Computed values

Formula; Space group; Case; Theory; Remark; Result
SiF3-OSiH3 + OH⁻ + N(CH3)4⁺ reaction (aqueous, Si-O cleavage, SiO2 cluster model); -; 3 further explicit waters, etchant at 1 mol/L, its parts already together, associative path; ωB97M-V/SMD//B3LYP-D4; this method missed its lab check; "Gibbs energy of the fourth transition state relative to the separated reactants (Si-O breaks, 25 °C) -27.1 kJ/mol; Gibbs energy of the product complex relative to the separated reactants (25 °C) -77.8 kJ/mol"
SiC; #186; recoiling Si atom, 4H polytype, on one of the polytype's inequivalent sites, bonded to 4 C, 192-atom cell at 0 K, kicked about 3° off [10-10], 17° from pointing at a bonded neighbour, on a line that passes 0.5 Å from the C atom 1.8 Å ahead, one trajectory after a recoil of 24.8 eV; HSE06 on r2SCAN geometries; not checked against measurements; potential energy over the perfect crystal's (at the trajectory's highest frame) 21.86 eV
(Mg, Zr)-codoped w-AlN with Mg on 4.17% and Zr on 4.17% of cation sites; -; stress-free, one quasi-random Al44Mg2Zr2N48 cell, uniform polarization reversal through the layered hexagonal structure; LDA; not checked against measurements; "switching barrier 156.4 meV per formula unit; energy of the reversed state relative to the start, with the dopants left in place 2.3 meV per formula unit; spontaneous polarization (half the charge switched along c) 130.8 μC/cm²"
dissociation of Al(N(CH3)2)2Cl* into Al(N(CH3)2)Cl* and N(CH3)2* on Al-terminated γ-TiAl(110); -; -; rev-vdW-DF2; -; "Al-N distance in the transition state (breaking bond) 2.96 Å; magnitude of the transition state's imaginary frequency (rigid slab) 114 cm-1; net Bader charge on the adsorbate in the transition state -1.43 e; zero-point correction to the forward barrier -0.05 eV"
TaN; #187; vacancy-mediated silicon diffusion, on Ta's site, paired with a vacancy of Ta; r²SCAN; "not checked against measurements; a structure wasn't relaxed in its final electronic state; activation energies built on it missed their lab check"; "migration barrier (within the (001) plane) 3.79 eV; upper bound on the migration barrier (in all three dimensions) 4.58 eV; top of the highest hop in which the guest moves (above the lowest guest-vacancy pair) 3.79 eV"
interstitial O in amorphous In-Ga-Zn oxide (In:Ga:Zn = 1:3:6); -; at a site where it rests at charge 0 as a peroxide ion, with O bonded to Zn at 1.96 Å, Zn at 1.98 Å, and O bonded to Zn at 2.01 Å, Zn at 2.07 Å; HSE06; "a learned potential made the glass; not checked against measurements, and a related check on crystals missed; a single hole may be bound too weakly; one site in one model"; "transition level below conduction band (-1/-2) 1.41 eV; transition level above valence band (-1/-2) 1.32 eV"
a-InGaZnO4; -; "O atom (bonded to 2 In and 1 Ga; 2.95 Å from the defect) at interstitial H (charge -1; as a hydroxyl; nearest metals Ga at 2.4 Å, Zn at 2.7 Å, In at 2.7 Å, Ga at 2.9 Å and Ga at 3.0 Å)"; r²SCAN; "not checked against measurements; a learned potential made the glass; metals trap two of the electrons, and in HSE06 such forms are almost never as stable as charge +1; includes a lasting rearrangement of the glass; without the cell's charged background, about 0.2 eV higher per unit of positive charge; with the core hole its sign may differ"; "initial-state O 1s binding-energy shift (relative to its element's mean in the defect-free film) -0.41 eV; initial-state O 1s binding-energy shift (relative to the same atom without the defect) 0.17 eV"
Mg at the (10-11)[1-210] symmetric tilt grain boundary in hcp Ru; -; substituting for Ru, 2.53 solute atoms per nm²; LAK + Landauer transport; "the same calculation in r2SCAN missed its lab check on pure metals' clean boundaries; may not be converged"; "specific resistance added to the clean boundary's 0.302 fΩ m²; specific resistance 0.590 fΩ m²; mean electron reflection probability 49.0 %; Landauer conductance per area 0.8302 ×10¹⁵ S/m²"